a-InGaZnO (In:Ga:Zn = 3:1:1), Ga atom (with a share of the trapped electrons; neighbours O at 1.86, 1.90 and 1.92 Å; nearest metal In at 2.66 Å; 1.82 Å from the defect) at an O vacancy (charge 0; the missing O was bonded to 2 In and 1 Ga; nearest metals In at 1.4 Å, Ga at 1.8 Å, In at 2.9 Å, In at 3.3 Å and Zn at 3.5 Å)
functional: LAK ΔSCF on r2SCAN geometries
remark: not checked against measurements; a learned potential made the glass; includes a lasting rearrangement of the glass
Ga 2p core-level binding energy shift relative to the Ga average in the defect-free film: -0.04 eV

ZnMe2 adsorbed on bare monoclinic HfO2(-111), molecularly adsorbed at 0.76 per nm²
functional: RPBE-D3//r2SCAN+rVV10
remark: not checked against measurements
ΔE_ads (negative means binding): -0.62 eV

amorphous indium silicon zinc oxide (In:Si:Zn = 3:1:2 in atomic ratio) with interstitial hydrogen
functional: HISS
remark: a learned potential made the glass; not checked against measurements; leaves out levels buried in the valence band; some of its traps are shallow in r2SCAN, and may ionise in a larger cell
σ over sites of the occupied KS defect-level energy (q = -1, OH beside two trapped electrons): 0.53 eV

clean Ge(001)-2×1, reaction In (adatom) + Ge (top layer) → In (top layer) + Ge (adatom) (an adatom's exchange into the top layer), 2.56 nm² cell
functional: RPBE//r2SCAN+rVV10
remark: not checked against measurements; may be too high, as neighbouring dimers tilt alike at a saddle
barrier height: 1.11 eV
reverse activation barrier E_a(rev): 0.56 eV

reaction COOH* → CO2* + H* on Al-terminated D023-ZrAl3(110)
functional: rev-vdW-DF2
remark: not checked against measurements
energy of reaction with all species adsorbed separately: -0.13 eV

alpha-quartz silicon(IV) oxide, N_O-Li_i pair, charge-state-specific ground-state geometry
functional: DD-r2SCAN
remark: not checked against measurements
V_rel (q = +1, E_F = VBM): 7.8 Å^3
defect relaxation volume in charge state +1 at E_F = E_CBM: 28.4 Å^3

amorphous Ga-Zn oxide (Ga:Zn = 5:1), 13 non-hydroxyl O atoms (those within 4 Å of the defect) at interstitial H (charge +1; as a hydroxyl; nearest metals Ga at 2.5 Å, Ga at 2.5 Å, Ga at 2.8 Å, Zn at 3.1 Å and Zn at 3.3 Å)
functional: r2SCAN meta-GGA
remark: not checked against measurements; a learned potential made the glass; without the cell's charged background, about 0.2 eV higher per unit of positive charge
mean O 1s ΔBE (initial state, same atoms, defective minus defect-free): 0.16 eV

reactant complex of the gas-phase protolysis Rh(CH2CHCHCH2)Cp + CH3C(O)OH → Rh(CH2CHCHCH2)(CH3C(O)O) + CpH, singlet spin state
functional: PBE0-D3(BJ)//ωB97X-D3(BJ)
remark: not checked against measurements
enthalpy minus the summed enthalpies of the isolated reactants, all at 298 K: -33.3 kJ/mol

breaking of the Si–H bond in SiH2(OH)-H by aqueous HF2⁻, 3 extra explicit H2O, [etchant] = 1 M, associative pathway
functional: ωB97M-V/C-PCM//B3LYP-D4
remark: this method missed its lab check
overall free-energy barrier ΔG‡ (25 °C, largest climb from the reactants or any earlier minimum): 52.2 kJ/mol
log10(k_Eyring/s⁻¹) per bond at 25 °C with 1 mol/L etchant: 3.7

4H-carborundum (P63mc), S_Si center, 4H polytype, charge -1, spin 1/2, on the quasi-cubic site of Si, about Cs symmetry, nucleus: C with 4 Si at 1.88 to 1.92 Å, 3.14 Å from the atom with the most spin
functional: r2SCAN on HSE06 geometries
remark: in a test radical the isotropic part was over 25% off the all-electron value
carbon-13 contact hyperfine coupling: 44.9 MHz
anisotropic ¹³C HFC A_aniso (A∥ = A_iso + 2A_aniso): 0.90 MHz

monoclinic zirconium(IV) oxide (P21/c), Ca_Zr-V_O pair, charge +1, spin 1/2, on the O site with 3 Zr at a mean 2.09 Å, about C1 symmetry, nucleus: Zr with 7 O at 2.05 to 2.25 Å, 2.25 Å from the atom with the most spin
functional: DD-PBE0 on HSE06 geometries
remark: this charge is never the stable one
quadrupole interaction constant eQV_zz/h for zirconium-91: -30.3 MHz
atomic spin population (Voronoi partitioning): -0.014 electrons

TiN(111), with a full layer of NH in the places of the next N, band of the antisymmetric Mo-O stretch of O bonded to Mo (one mode per cell) at the reacting site after the step N-H* + MoO2Cl2 → N-MoO2Cl* + HCl, 0.9 nm² cell
functional: r2SCAN+rVV10
remark: such values missed their lab check in r2SCAN+rVV10; an idealized termination; the product may have lower forms
harmonic vibrational wavenumber ν̃: 933 cm-1
ω_harm (D in place of H): 928 cm-1

splitting of surface-bound SiH4 into surface-bound SiH3 and H on the Ni/Si-terminated (111) face of NiSi already carrying 2.6 PF3 adsorbates per square nanometer, in-plane cell area 1.16 nm²
functional: rev-vdW-DF2
remark: not checked against measurements
energy of reaction with all species adsorbed separately: -1.35 eV

cobalt metal (Co) (Fm-3m), tin impurity atom on the (111) facet, unreconstructed stepped (332) surface, 11.3 Å wide terraces, close-packed B steps with triangular microfacets, decorated with one Sn adatom every 7.3 Å along the edge
functional: DFT (PBEsol)
Δz above the unrelaxed step-edge atoms: 0.18 Å
lateral offset from the unrelaxed step edge toward the lower terrace: 2.24 Å
minimum Sn-Co distance: 2.61 Å

clean p(2×2)-reconstructed Ge(100) surface with asymmetric dimers, band of the skeletal bend at N bonded to two C and Ge (mixed with the Ge-N stretch of N bonded to two C and Ge; skeletal bend at Ge bonded to three Ge and N; one mode per cell) at the reacting site after the step Hf(NMe2)4 → Hf(NMe2)3* + NMe2*, in-plane cell area of 1.3 nm²
functional: r2SCAN+rVV10
remark: the product may have lower forms
harmonic vibrational wavenumber ν̃: 355 cm-1
ω_harm (D in place of H): 309 cm-1

layered hexagonal phase of AlN containing zinc at 8.33% and titanium at 8.33% of the cation sites, constrained to stay flat, ε_xx = ε_yy = +3% referred to the wurtzite phase's (0001) plane, one SQS realization, Al40Zn4Ti4N48
functional: HSE06 on r2SCAN+rVV10 geometries
remark: not checked against measurements
VBM relative to the wurtzite film's VBM (anion-aligned): 0.59 eV
lowest unoccupied level with respect to that of the wurtzite film, using the anions for alignment: 0.12 eV

vitreous Hf2Si2O5N2, reaction Si-O + HBr → Si-Br + H-O of one molecule with one Si-O bond, scission of a representative 1.67 Å bond, with 2 O and 2 N around the attacked silicon and 2 Si subtending 129° at the leaving oxygen
functional: PBE0-D3(BJ) on r2SCAN+rVV10 geometries
remark: a learned potential made the glass
calculated band gap at Γ of the host cell before the molecule is added: 4.85 eV
calculated Γ-point band gap of the supercell in the pre-reaction complex: 4.84 eV
calculated Γ-point electronic gap of the cell in the reaction's final state: 4.78 eV

Zn_Hf near the a-HfO2/a-InGaZn4O7 interface, 7-coordinated site (all O) in amorphous HfO2, 1.0 Å away from interface 2
functional: HSE06 hybrid DFT
remark: one site in one model
total spin magnetisation in charge state +1: 1 Bohr magnetons
shortest bond length of the Zn atom, to O, charge state +1: 1.992 Å
q_IAO(Zn), charge state +1: 1.51 e
largest atomic Hirshfeld spin population, on O, charge state +1: 0.45 Bohr magnetons

hydroxylated α-Al2O3(0001), with 15.3 bridging OH per nm², Ga atom (in Cl5Ga2; bonded to 3 Cl, and to O of the surface) of the adsorbed product of the step O-H* + Ga2Cl6 → O-Ga2Cl5* + HCl, coverage 0.73 per nm²
functional: r2SCAN+rVV10
remark: the product may have lower forms
length of the shortest gallium–chlorine bond: 2.18 Å
d_max(Ga–Cl): 2.29 Å
gallium–oxygen bond distance to the surface: 1.81 Å
perpendicular height above the outermost heavy atom of the adsorbate-free substrate: 1.9 Å

bilayer of H-MoSeTe (Se-Mo-Te from the bottom) on H-MoSeTe (Te-Mo-Se from the bottom) sliding from AbA BcB to AbA CaC stacking, stacking sequence read from the bottom up, capital letters denote anions
functional: DFT-LDA
remark: the same calculation in r2SCAN+rVV10 missed its lab check
shear domain-wall width w from the Frenkel-Kontorova (FK) model: 3.18 nm

wurtzite aluminium nitride, Ir_Al center, M_tot = 2 μ_B at q = 0, M_tot = 3 μ_B at q = -1
functional: DD-r2SCAN
configuration coordinate displacement ΔQ for the 0/-1 transition: 4.18 amu^½ Å
largest atom displacement on changing charge state, 0/-1: 0.32 Å

amorphous indium gallium oxide with an atomic In:Ga ratio of 1:5, O atom (bonded to 1 In and 2 Ga; 3.61 Å from the defect) at an O vacancy (charge +2; the missing O was bonded to 1 In and 2 Ga; nearest metals Ga at 2.5 Å, In at 2.7 Å, In at 3.4 Å, Ga at 3.6 Å and Ga at 3.7 Å)
functional: LAK on r2SCAN geometries
remark: such values missed their lab check; a learned potential made the glass; includes a lasting rearrangement of the glass
nuclear quadrupole coupling constant C_Q of ¹⁷O: 6.13 MHz

heavily bismuth-doped 4H-SiC (P6_3mc) with 0.781% carbon-site substitution (3.8×10²⁰ cm⁻³), neutral dopant in a periodic supercell, hexagonal site with 4 Si neighbors, undoped r2SCAN lattice parameters, 3m site symmetry, without SOC
functional: LAK on r2SCAN geometries
remark: not checked against measurements; another form is close in energy, and other methods may prefer it; its carriers are neither clearly free nor bound
calculated mean energy of the majority-spin Bi p level in the gap above the valence band edge: 0.38 eV
calculated bottom of the Bi p in-gap level in the majority-spin channel, referenced to the valence band maximum: 0.15 eV
calculated upper edge of the majority-spin Bi p in-gap level relative to the VBM: 0.67 eV
filling fraction of the majority-spin Bi p impurity level within the gap: 100 %
Bi weight of the majority-spin Bi p gap level: 28 %

initially bare α-MoO3(010), after replacing 7.0 O per nm² by S, surface area of 1.29 nm² per cell
functional: HSE06//r2SCAN+rVV10
remark: the slab may be too thin
change in the vacuum level from the unmodified surface, with potentials aligned deep in the slab: -1.09 eV